C1 Nb1 V2 [Cmcm, orthorhombic], vanadium-site tungsten, on 1 of 12 sublattice sites | DFT (r2SCAN) | near-Fermi-level density of states (DOS, window half-width ≈ 0.4 eV): 0.440 states/eV per atom
RhPtPdSn [Pmmm], neutral Rh-on-Sn antisite, 32-atom cell | DFT (PBEsol) | near-Fermi-level density of states (DOS, window half-width ≈ 0.4 eV): 0.961 states/eV per atom
yttrium disilicide [P6/mmm, hexagonal], silicon-site beryllium, on 1 of 16 sublattice sites | DFT (PBEsol) | near-Fermi-level density of states (DOS, window half-width ≈ 0.4 eV): 0.496 states/eV per atom
Ag6 Sb1 Sn1 [P4/mmm, tetragonal], tin-site lead, on 1 of 4 sublattice sites | DFT (r2SCAN) (remark: doubtful) | near-Fermi-level density of states (DOS, window half-width ≈ 0.4 eV): 0.262 states/eV per atom
C6 Cr23 [Fm-3m, cubic], carbon-site boron, on 1 of 6 sublattice sites | DFT (PBEsol) | near-Fermi-level density of states (DOS, window half-width ≈ 0.4 eV): 0.838 states/eV per atom
B1 Rh3 Sn1 [I4/mcm, tetragonal], tin-site gallium, on 1 of 6 sublattice sites | optB88-vdW | near-Fermi-level density of states (DOS, window half-width ≈ 0.4 eV): 0.542 states/eV per atom
Al12 Mo2 Nb1 Ti1 [I4/mmm, tetragonal], neutral nitrogen interstitial, calculated in a cell of 32 atoms | DFT (r2SCAN) | near-Fermi-level density of states (DOS, window half-width ≈ 0.4 eV): 0.278 states/eV per atom
Mo1 Ta2 Zn1 [P4/mmm, tetragonal], zinc-site indium, on 1 of 8 sublattice sites | SG4 | near-Fermi-level density of states (DOS, window half-width ≈ 0.4 eV): 0.484 states/eV per atom
FeCo2Ga [Fm-3m] | SOGGA | near-Fermi-level density of states (DOS, window half-width ≈ 0.4 eV): 0.485 states/eV per atom | spin polarization around the Fermi energy: -10.25 % | max. atomic spin moment ms: 2.729 Bohr magnetons
Np3Se4 [I-43d] | DFT (r2SCAN) | near-Fermi-level density of states (DOS, window half-width ≈ 0.4 eV): 0.678 states/eV per atom | spin polarization around the Fermi energy: 78.18 % | max. atomic spin moment ms: 4.104 Bohr magnetons
Au4GeSb3 [Pm-3m] | DFT (PBEsol) | near-Fermi-level density of states (DOS, window half-width ≈ 0.4 eV): 0.433 states/eV per atom
Cu2SiTe4 [I-42m], neutral Cu vacancy, 35-atom cell | hybrid DFT (HSE06) | near-Fermi-level density of states (DOS, window half-width ≈ 0.4 eV): 0.546 states/eV per atom